Computed values

Crystal; Space group; Case; Functional; Remark; Result
TiCuB; Cmcm; -; optB88-vdW; -; density of states within about 0.2 eV of the Fermi level 0.366 states/eV per atom
IrVSi; No. 216; -; mBEEF; -; volume 15.3 Å³/atom
HfIrGa5; P4/mmm; -; DFT-PBEsol; -; "density of states within about 0.2 eV of the Fermi level 0.384 states/eV per atom; shear modulus (Hill average) 48.68 GPa; Young's modulus (Hill average) 129.3 GPa; elastic constant C11 203.0 GPa; elastic constant C12 60.75 GPa; elastic constant C13 101.5 GPa"
TlWOBr₄; No. 12; +1.6% biaxial strain parallel to (100), zero out-of-plane strain; r2SCAN+rVV10; -; lowest optical phonon at the zone centre (negative if imaginary) -118.9 cm⁻¹
Al₄InN₂P₃; No. 160; -; DFT-r2SCAN; doubtful: the gap is so narrow that the bands may be inverted; mean electron effective mass 0.14 m_e
BaSrSnGe; Amm2; -; DFT-HSE06; -; formation energy -0.69 eV/atom
Cd₃MgSTe₃; No. 160; -; DFT-r2SCAN; without LO-TO splitting; highest zone-center phonon frequency 283 cm-1
RbCsSe; No. 216; -; DFT-PBEsol; -; mean electron effective mass 0.32 m_e
Ti₂Mg₂SrO₇; No. 44; at a pressure of 12 GPa; rigid-ion Morse (force field); doubtful; volume 10.5 Å³/atom
CaS₂; No. 15; -; DFT (LDA); -; volume 20.5 Å³/atom
PtBa₂O₄; No. 65; -; PBE0-1/3; -; computed smallest direct gap 3.799 eV
HfWSi₂; No. 11; -; DFT-r2SCAN; -; "electron-phonon coupling constant λ 0.348; electrons' mean free path at 300 K 7.785 nm"